Calculated properties

With transition-state theory on ωB97M-V//r²SCAN+rVV10, we obtain for tricarbonyl(trimethylenemethane)ruthenium adsorbed on a full inhibitor layer of HCOOH (bound by HCOOH + NH2* → CHO2* + NH3; 4.3 per nm²) on amorphous Si3N4 with 4.3 NH2 and 4.3 NH per nm² (1.16 nm² cell) (remark: not checked against measurements; one patch of a glass that a learned potential made; the slab has a lower form; with estimated vibrations) an Arrhenius activation energy of molecular desorption at 250 °C of 0.56 eV, a log10[k<sub>des</sub>,mol (s⁻¹)] at 150 °C of 10.9, a log10[k<sub>des</sub>,mol (s⁻¹)] at 250 °C of 12.2 and a log10[k<sub>des</sub>,mol (s⁻¹)] at 350 °C of 13.0.
Calculations on oxygen vacancy in TiN(001)/m-HfO<sub>2</sub>(010)/TiN(001) stack with 3.7 extra O atoms per nm² (site coordinated to 2 Hf and 1 Ti, 2.0 Å from the electrode's surface plane at interface 1, 9.4×10¹³ cm⁻²) with r2SCAN (remark: one site in one model; only metastable here; includes a wider rearrangement of the stack; only its sign was checked against measurements) yield a ΔSBH for electrons (positive = increase in effective work function) of -0.33 eV.